Task: estimate the DD-r2SCANH with spin-orbit coupling result for Rb2S5 (space group C2).
Answer: theoretical electronic band gap 3.61 eV

Q: What does optB86b-vdW give for InSnSeCl (space group No. 31)?
A: The formation enthalpy is -0.72 eV per atom.

Q: What does r2SCAN give for Li3Tl (space group No. 225)?
A: The logarithmic moment ω_log of the Eliashberg spectral function at the r2SCAN level is 9.6 meV, the r2SCAN London penetration depth λL in the clean limit is 37 nm, the intrinsic coherence length ξ0 from r²SCAN is 491 nm, the superconducting gap variation over the Fermi surface (r2SCAN) is 23 %, the λep⟨(ħω)²⟩ with the r²SCAN functional is 254 meV² and the thermodynamic critical magnetic field at 0 K is 14 mT.

Task: estimate the r2SCAN result for DyAlO3 (space group P63/mmc).
Answer: theoretical density 6.72 g cm⁻³ and E_hull (compound itself excluded from the hull) 124 meV per atom
When DyAlO3 (perovskite, Pnma) is measured, the density is 7.702 g/cm³ (from unit-cell volume).